Computed values

Ni6TaHf [P-6m2] / PET-OMat-S (machine-learned potential) / softest optical mode frequency at q = 0 (negative if unstable) 94.39 cm^-1